First-principles data

Task: estimate the r²SCAN molecular dynamics result for the recoil ejection of Mo from the surface of surface obtained by adding 5.1 S atoms per nm² to bare Mo(100) (kick along the outward normal to the Mo atom, which has 9 Mo-Mo and 2 Mo-S bonds to the surface and lies 1.06 Å below the highest atom, 0.79 nm² cell at 0 K, one trajectory after a recoil of 7.681 eV).
Answer: restoring force on the molybdenum atom at t = 14.66 fs 3.42 eV/Å, restoring force on the molybdenum atom at t = 27.67 fs 2.71 eV/Å, restoring force on the molybdenum atom at t = 45.41 fs 2.03 eV/Å, restoring force on the molybdenum atom at t = 65.81 fs 1.92 eV/Å, restoring force on the molybdenum atom at t = 85.69 fs 1.68 eV/Å and restoring force on the molybdenum atom at t = 115.42 fs 1.32 eV/Å